Simulation summary

| formula | space group | case | functional | remark | result |
|---|---|---|---|---|---|
| ordered Ga0.75Al0.25P | I-42m | gallium-site nickel | r2SCAN, against HSE06's band edges | - | defect's donor level, below the conduction-band bottom 2.23 eV; defect's acceptor level, above the valence-band top 0.80 eV; defect's deepest level, from the nearer band edge 0.80 eV |
| Pb2CdTeO6 | C2/c | (100)-oriented surface | r²SCAN | about 0.5 eV more on a face of like energy | semilocal electron affinity 3.17 eV; semilocal ionisation energy 5.72 eV |